First-principles data

Boltzmann equation in PET-MAD, on a structure that the potential relaxed and DFT didn't run on tetragonal NaCuO (sodium copper oxide) (No. 123), temperature: 300 finished: average phonon thermal conductivity at 300 K from Boltzmann transport with an ML potential = 10.04 W m-1 K-1, largest principal value of the lattice thermal conductivity tensor at 300 K (machine learning interatomic potential, phonon BTE) = 23.29 W m-1 K-1, MLIP-BTE phonon thermal conductivity at 300 K, minimised over all directions = 3.42 W m-1 K-1, lattice thermal conductivity anisotropy ratio κ_max/κ_min at 300 K (BTE, machine-learned potential) = 6.81, average isotopically pure lattice thermal conductivity at 300 K (BTE, machine-learning potential) = 10.11 W m-1 K-1, avg. phonon linewidth/frequency (300 K, BTE, ML potential) = 3.1 %
Boltzmann equation in PET-MAD, on a structure that the potential relaxed and DFT didn't run on hexagonal SrAgP (strontium silver phosphide) (No. 194), temperature: 300 finished: average phonon thermal conductivity at 300 K from Boltzmann transport with an ML potential = 3.84 W m-1 K-1, largest principal value of the lattice thermal conductivity tensor at 300 K (machine learning interatomic potential, phonon BTE) = 4.06 W m-1 K-1, MLIP-BTE phonon thermal conductivity at 300 K, minimised over all directions = 3.40 W m-1 K-1, lattice thermal conductivity anisotropy ratio κ_max/κ_min at 300 K (BTE, machine-learned potential) = 1.19, average isotopically pure lattice thermal conductivity at 300 K (BTE, machine-learning potential) = 3.87 W m-1 K-1, avg. phonon linewidth/frequency (300 K, BTE, ML potential) = 1.4 %
Boltzmann equation in PET-MAD, on a structure that the potential relaxed and DFT didn't run on trigonal BaCd2Sb2 (barium cadmium antimonide) (No. 164), temperature: 300 finished: average phonon thermal conductivity at 300 K from Boltzmann transport with an ML potential = 2.29 W m-1 K-1, largest principal value of the lattice thermal conductivity tensor at 300 K (machine learning interatomic potential, phonon BTE) = 2.59 W m-1 K-1, MLIP-BTE phonon thermal conductivity at 300 K, minimised over all directions = 1.67 W m-1 K-1, lattice thermal conductivity anisotropy ratio κ_max/κ_min at 300 K (BTE, machine-learned potential) = 1.55, average isotopically pure lattice thermal conductivity at 300 K (BTE, machine-learning potential) = 2.30 W m-1 K-1, avg. phonon linewidth/frequency (300 K, BTE, ML potential) = 2.8 %
Boltzmann equation in PET-MAD, on a structure that the potential relaxed and DFT didn't run on LaYSeS2 (Cmc21), temperature: 300 finished: average phonon thermal conductivity at 300 K from Boltzmann transport with an ML potential = 2.75 W m-1 K-1, largest principal value of the lattice thermal conductivity tensor at 300 K (machine learning interatomic potential, phonon BTE) = 3.48 W m-1 K-1, MLIP-BTE phonon thermal conductivity at 300 K, minimised over all directions = 2.38 W m-1 K-1, lattice thermal conductivity anisotropy ratio κ_max/κ_min at 300 K (BTE, machine-learned potential) = 1.46, average isotopically pure lattice thermal conductivity at 300 K (BTE, machine-learning potential) = 2.79 W m-1 K-1, avg. phonon linewidth/frequency (300 K, BTE, ML potential) = 1.5 %
Boltzmann equation in PET-MAD, on a structure that the potential relaxed and DFT didn't run on CaLa2ZrO6 (R3), temperature: 300 finished: average phonon thermal conductivity at 300 K from Boltzmann transport with an ML potential = 4.67 W m-1 K-1, largest principal value of the lattice thermal conductivity tensor at 300 K (machine learning interatomic potential, phonon BTE) = 5.36 W m-1 K-1, MLIP-BTE phonon thermal conductivity at 300 K, minimised over all directions = 3.29 W m-1 K-1, lattice thermal conductivity anisotropy ratio κ_max/κ_min at 300 K (BTE, machine-learned potential) = 1.63, average isotopically pure lattice thermal conductivity at 300 K (BTE, machine-learning potential) = 4.67 W m-1 K-1, avg. phonon linewidth/frequency (300 K, BTE, ML potential) = 3.1 %
Boltzmann equation in PET-MAD, on a structure that the potential relaxed and DFT didn't run on downeyite (SeO2), temperature: 300 finished: average phonon thermal conductivity at 300 K from Boltzmann transport with an ML potential = 1.97 W m-1 K-1, largest principal value of the lattice thermal conductivity tensor at 300 K (machine learning interatomic potential, phonon BTE) = 3.48 W m-1 K-1, MLIP-BTE phonon thermal conductivity at 300 K, minimised over all directions = 1.21 W m-1 K-1, lattice thermal conductivity anisotropy ratio κ_max/κ_min at 300 K (BTE, machine-learned potential) = 2.87, average isotopically pure lattice thermal conductivity at 300 K (BTE, machine-learning potential) = 1.98 W m-1 K-1, avg. phonon linewidth/frequency (300 K, BTE, ML potential) = 3.5 %
Boltzmann equation in PET-MAD, on a structure that the potential relaxed and DFT didn't run on Cs2PdO2 (Immm), temperature: 300 finished: average phonon thermal conductivity at 300 K from Boltzmann transport with an ML potential = 4.69 W m-1 K-1, largest principal value of the lattice thermal conductivity tensor at 300 K (machine learning interatomic potential, phonon BTE) = 12.03 W m-1 K-1, MLIP-BTE phonon thermal conductivity at 300 K, minimised over all directions = 0.74 W m-1 K-1, lattice thermal conductivity anisotropy ratio κ_max/κ_min at 300 K (BTE, machine-learned potential) = 16.16, average isotopically pure lattice thermal conductivity at 300 K (BTE, machine-learning potential) = 4.74 W m-1 K-1, avg. phonon linewidth/frequency (300 K, BTE, ML potential) = 4.1 %
Boltzmann equation in PET-MAD, on a structure that the potential relaxed and DFT didn't run on orthorhombic ScOCl (No. 59), temperature: 300 finished: average phonon thermal conductivity at 300 K from Boltzmann transport with an ML potential = 8.73 W m-1 K-1, largest principal value of the lattice thermal conductivity tensor at 300 K (machine learning interatomic potential, phonon BTE) = 15.43 W m-1 K-1, MLIP-BTE phonon thermal conductivity at 300 K, minimised over all directions = 0.49 W m-1 K-1, lattice thermal conductivity anisotropy ratio κ_max/κ_min at 300 K (BTE, machine-learned potential) = 31.26, average isotopically pure lattice thermal conductivity at 300 K (BTE, machine-learning potential) = 8.85 W m-1 K-1, avg. phonon linewidth/frequency (300 K, BTE, ML potential) = 4.4 %
Boltzmann equation in PET-MAD, on a structure that the potential relaxed and DFT didn't run on BaSr2Bi2 (P-3m1), temperature: 300 finished: average phonon thermal conductivity at 300 K from Boltzmann transport with an ML potential = 1.31 W m-1 K-1, largest principal value of the lattice thermal conductivity tensor at 300 K (machine learning interatomic potential, phonon BTE) = 1.36 W m-1 K-1, MLIP-BTE phonon thermal conductivity at 300 K, minimised over all directions = 1.28 W m-1 K-1, lattice thermal conductivity anisotropy ratio κ_max/κ_min at 300 K (BTE, machine-learned potential) = 1.06, average isotopically pure lattice thermal conductivity at 300 K (BTE, machine-learning potential) = 1.31 W m-1 K-1, avg. phonon linewidth/frequency (300 K, BTE, ML potential) = 2.1 %
Boltzmann equation in PET-MAD (on a structure that the potential relaxed and DFT didn't) run on monoclinic Tl2ZrS3 (thallium zirconium sulfide) (No. 11), temperature: 300 finished: average phonon thermal conductivity at 300 K from Boltzmann transport with an ML potential = 0.90 W m-1 K-1, largest principal value of the lattice thermal conductivity tensor at 300 K (machine learning interatomic potential, phonon BTE) = 1.70 W m-1 K-1, average isotopically pure lattice thermal conductivity at 300 K (BTE, machine-learning potential) = 0.90 W m-1 K-1, avg. phonon linewidth/frequency (300 K, BTE, ML potential) = 5.2 %, Λ50 at 300 K (phonon BTE, MLIP) = 5.8 nm
Boltzmann equation in PET-MAD (on a structure that the potential relaxed and DFT didn't) run on monoclinic Ge3As2 (No. 12), temperature: 300 finished: average phonon thermal conductivity at 300 K from Boltzmann transport with an ML potential = 13.80 W m-1 K-1, largest principal value of the lattice thermal conductivity tensor at 300 K (machine learning interatomic potential, phonon BTE) = 23.30 W m-1 K-1, MLIP-BTE phonon thermal conductivity at 300 K, minimised over all directions = 8.20 W m-1 K-1, lattice thermal conductivity anisotropy ratio κ_max/κ_min at 300 K (BTE, machine-learned potential) = 2.82, average isotopically pure lattice thermal conductivity at 300 K (BTE, machine-learning potential) = 14.50 W m-1 K-1, avg. phonon linewidth/frequency (300 K, BTE, ML potential) = 0.5 %